First-principles data

BEEF-vdW predicts that the Ru2CuAl3(010) surface in Cmmm, #65 (t_film = 6.2 Å) has a surface energy of 2.07 J/m2.